First-principles data

Calculations on HgPbTl$_2$Cl$_4$ (space group C2/m) with r²SCAN+rVV10 yield an unsigned quadrupole coupling constant (QCC) of Hg of 23.5 MHz and a Hg NQR frequency ν$_{NQR}$ (highest line) of 12.8 MHz.
Calculations on the 193Ir Mössbauer spectrum of Y3RhIr2In2Sn (space group Amm2) with DFT-r2SCAN yield an Ir quadrupole splitting of 5.07 mm/s, an electric field gradient (EFG) V$_{zz}$ at iridium nuclei of 32.3 ×10²¹ V/m² and an EFG asymmetry parameter η at the Ir site of 0.32.
Calculations on N on S's site in KBi2CuS4 (space group Cmc21) (site 4a at 0 0.27 0.64) with DD-RSH-CAM (remark: further charges may be stable) yield an acceptor ionization energy (−1/0) of 0.97 eV and an E$_c$ − ε(−1/0) of 0.67 eV.
With r²SCAN + spin-orbit coupling, we obtain for Sn$_3$In$_2$S$_7$ (space group P2$_1$/m) (remark: The undoped crystal's own electrons and holes change the coefficient by 10 μV/K or more up to 10¹⁸ per cm³ at 600 K and up to 10¹⁹ at 900 K, and the second set's often at heavier doping and lower temperature too. Those values hang on the gap, and on giving electrons and holes the same relaxation time. r2SCAN usually makes a gap too narrow. HSE06 gives these bands a gap of 1.02 eV) a σ/τ (undoped, best-conducting axis, 300 K) of 5.7e-06 ×10¹⁸ per Ω m s and an undoped σ/τ along the second-best conducting axis at room temperature of 5.3e-06 ×10¹⁸ per Ω m s.